The C–C complex (C_N–C_N) in AlN (charge +1, spin 1/2, about Cs symmetry, nucleus: Al with 4 N at 1.88 to 1.90 Å, 4.92 Å from the atom with the most spin, mean of 2 alike) was studied in r²SCAN on HSE06 geometries (remark: this charge is never the stable one), where its quadrupole coupling eQVzz/h of ²⁷Al equals 1.68 MHz and its net spin on the atom (in its Voronoi cell) equals 0.003 electrons.